First-principles data

Calculations on MgB in P63/mmc with PBEsol yield a calculated E$_{gap}$ of 0.00 eV.
With HSE06@PBE, we obtain for monoclinic W$_{3}$MoSe$_{6}$Te$_{2}$ in Pm, No. 6 (-2.4% (001) biaxial strain) a calculated E$_{gap}$ of 1.17 eV.
With r2SCAN, we obtain for tetragonal Sc$_{2}$Ru$_{3}$Ni$_{3}$C$_{2}$ in P$\bar{4}$m2, No. 115 (-2% (001) biaxial strain) a calculated E$_{gap}$ of 0.00 eV.
With HSE06@PBE, we obtain for dolomite-type MgCdC$_{2}$O$_{6}$ in R$\bar{3}$, No. 148 (biaxially strained by -1.5% in the (0001) plane, cell otherwise fixed) a calculated E$_{gap}$ of 5.56 eV.